Computed values

1. InRhTiO5 in No. 33: r²SCAN+U theoretical band-gap energy 1.6 eV
2. Sc2RhO5 in Cmcm: r²SCAN total magnetic moment per atom 0.0 μ_B/atom
3. Cr2Ru3Al (11-21) surface in No. 164: r²SCAN γ_surf 2.8 J/m2
4. Hg3Sb2Se3 in No. 160: r²SCAN+D4 modulus of rigidity (G) 16 GPa, modulus of elasticity 43 GPa
5. ordered W0.5Mo0.5O2 in No. 26: r²SCAN+U total magnetic moment per atom 0.7 μ_B/atom
6. CoNiSi4 in No. 123: r²SCAN density ρ 5.03 g/cm3, formation energy with respect to competing phases -27 meV/atom, cohesive energy (E_coh) 5.10 eV per atom, electronic DOS g(EF) 0.17 per eV per atom
7. RuV2O6 in No. 14: r²SCAN+U mean atomic volume 10 A^3/atom
8. In2VAsSe6 in P21/m: r²SCAN+rVV10 mean atomic volume 24 A^3/atom
9. Sc2TiAl in No. 63: r²SCAN density ρ 3.39 g/cm3, formation energy with respect to competing phases 43 meV/atom, cohesive energy (E_coh) 4.34 eV per atom, electronic DOS g(EF) 0.71 per eV per atom
10. Au2SbSe3 in P-1: r²SCAN+rVV10 theoretical band-gap energy 0.0 eV
11. CoNbTe2 in No. 14: r²SCAN maximum on-site magnetic moment 1.29 μB, magnetisation μ0M 0.00 T, unsigned degree of spin polarisation at EF 0.00 %, energy of the lowest non-ferromagnetic order relative to the ferromagnetic state -6 meV per magnetic atom
12. Ca2SnS4 in C2/m: r²SCAN+rVV10 density ρ 3.24 g/cm3, formation energy with respect to competing phases 276 meV/atom, cohesive energy (E_coh) 4.25 eV per atom; vs experiment: Ca2SnS4 (orthorhombic, Pnma): density = 2.9256 g/cm³ (calculated from X-ray cell)
13. Na3SbTeSe3 (12-32) surface in No. 160: r²SCAN+rVV10 γ_surf 0.4 J/m2
14. Si3S7 in No. 14: r²SCAN+rVV10 ΔHf -0.6 eV per atom
15. Pd2Se in No. 62: r²SCAN density ρ 9.70 g/cm3, formation energy with respect to competing phases 103 meV/atom, cohesive energy (E_coh) 3.75 eV per atom, electronic DOS g(EF) 0.56 per eV per atom
16. Ti3PtP2 in Cmcm: r²SCAN+rVV10 density ρ 7.11 g/cm3, formation energy with respect to competing phases 70 meV/atom, cohesive energy (E_coh) 5.83 eV per atom, electronic DOS g(EF) 0.61 per eV per atom
17. FeCo10B3 in No. 225: r²SCAN modulus of rigidity (G) 85 GPa, modulus of elasticity 226 GPa
18. InW4O12 in Im-3m, no spin: r²SCAN ΔHf -2.1 eV per atom
19. Y2NiSiO6 in P21: r²SCAN+U total magnetic moment per atom 0.0 μ_B/atom
20. YRh(BO3)2 in No. 15: r²SCAN mean atomic volume 10 A^3/atom
21. NbO2 in P21/c: r²SCAN total magnetic moment per atom 0.0 μ_B/atom
22. In3NbS6 in No. 119: r²SCAN+rVV10 ΔHf -0.8 eV per atom
23. Y2MnBBi in No. 13: r²SCAN+rVV10 mean atomic volume 22 A^3/atom
24. ScTa6Ge in No. 6: r²SCAN mean atomic volume 18 A^3/atom
25. Ti4Cr2AlSn in I-42d: r²SCAN compression modulus 107 GPa
26. TaTcO4 in No. 109: HSE theoretical band-gap energy 2.0 eV
27. spinel TiGe2N4: r²SCAN mean atomic volume 10 A^3/atom
28. SrNbWTe5 in No. 1: r²SCAN density ρ 6.75 g/cm3, formation energy with respect to competing phases 42 meV/atom, cohesive energy (E_coh) 4.16 eV per atom, electronic DOS g(EF) 0.23 per eV per atom
29. ZrWC2 in No. 123: r²SCAN density ρ 10.80 g/cm3, cohesive energy (E_coh) 7.57 eV per atom, electronic DOS g(EF) 0.354 per eV per atom
30. W3Mn2B4 in No. 44: r²SCAN (remark: the magnetic order is undecided) maximum on-site magnetic moment 2.90 μB, magnetisation μ0M 0.68 T, unsigned degree of spin polarisation at EF 2 %, energy of the lowest non-ferromagnetic order relative to the ferromagnetic state 3 meV per magnetic atom
31. cubic Laves phase TiCo2: PBEsol+DMFT at 600 K with a fixed double counting smaller of the magnetic-ion shares of the valence and conduction band edge states in DMFT, taken as 0 when no gap exists or a wide band sets it 0.00 %
32. LaFe4Al8 in No. 1: r²SCAN total magnetic moment per atom 0.6 μ_B/atom